Nb4AlTe8 in F-43m, -3% biaxial strain in the (111) plane
functional: DFT (PBEsol)
lattice parameter a: 10.96 Å
theoretical density: 7.176 g cm⁻³
mean nearest-neighbour (NN) spacing: 2.653 Å
min. Te–1NN distance: 2.600 Å
longest Te bond length in the first coordination shell: 2.947 Å
out-of-plane strain normal to (111): 3.077 %

fluorite-type purple plague, -0.5% uniaxial deformation along [111]
functional: PET-OMAD-S (machine-learned potential)
energy difference ΔE with respect to the unstrained lattice: 0.197 meV atom⁻¹
uniaxial stress σ (positive in tension): -0.671 GPa

CdZnPBr in #160, at the lattice parameters of MnZnPBr
functional: DFT-LDA
DOS near E_F (about ±0.2 eV): 0.174 states/eV per atom
Fermi velocity averaged over the Fermi surface: 7.201 10⁵ m/s

YScIn₂N₄ in #74, Imma configuration, 46% heteroatomic pairs
functional: AM05
remark: doubtful: it includes the strain energy of another functional's geometry
relative energy vs. Cmmm ordering: -16.45 meV atom⁻¹

ZnAl in #166, ε_biax = +2% in the (0001) plane
functional: DFT (PBE)
average volume per atom: 16 Å³ per atom

lithium aluminum telluride in #38
functional: PBE+D3
average volume per atom: 26 Å³ per atom

AuIn in P4/mmm, started as Cmmm
functional: DFT (PBE)
G_Hill: 5.99 GPa
Young's modulus (Voigt–Reuss–Hill average): 17.46 GPa
stiffness matrix element C11: 80.76 GPa
stiffness matrix element C12: 63.18 GPa
stiffness matrix element C13: 59.93 GPa
stiffness matrix element C33: 93.30 GPa

Sc₃Ga₂AlN₆ in #156, ε_biax = +3% in the (0001) plane
functional: DFT (PBE)
lattice parameter a: 3.459 Å
c-axis length: 15.40 Å
theoretical density: 4.009 g cm⁻³
mean nearest-neighbour (NN) spacing: 2.010 Å
min. N–1NN distance: 1.913 Å
longest N bond length in the first coordination shell: 2.159 Å